Computed values

r²SCAN gives K3OI (Pm-3m) (at 2 GPa) a hole mass (harmonic mean over directions) of 1.326 m_e.
r²SCAN gives alpha-B (R-3m) (-0.8% biaxial strain in the (10-10) plane) a hole mass (harmonic mean over directions) of 0.262 m_e. Measurements on unstrained B (β-rhombohedral, R-3m) find a hole mass of 1.8 m_e.
LDA predicts that InScN2 (R3m) has a hole mass (harmonic mean over directions) of 0.927 m_e.
SCAN gives cubic CsGeBr3 (Pm-3m) a hole mass (harmonic mean over directions) of 0.055 m_e.
optB86b-vdW predicts that cristobalite-type BPO4 (I-4) (+0.5% biaxial strain in the (001) plane) (remark: doubtful) has a hole mass (harmonic mean over directions) of 3.671 m_e.
LDA gives NaMgAs (P4/nmm) (-2% equibiaxial strain in (001)) a hole mass (harmonic mean over directions) of 0.488 m_e, an energy relative to the unstrained cell of 4.667 meV/atom and a mean in-plane stress, positive in tension of -1.749 GPa.
GGA-PBEsol gives CaMg2As2 (P-3m1) a hole mass (harmonic mean over directions) of 0.235 m_e.
r²SCAN gives B2NP (P3m1) (+1.5% biaxial strain in the (0001) plane, other dimensions held) a hole mass (harmonic mean over directions) of 0.314 m_e.